Formula & Space group & System & Method & Mean absolute spin magnetic moment in Gd atomic spheres with the Dy 4f moments omitted [μB] \\
\hline
Gd1.5Dy0.5O3 & Ia-3 & random alloy & r²SCAN & 6.85 \\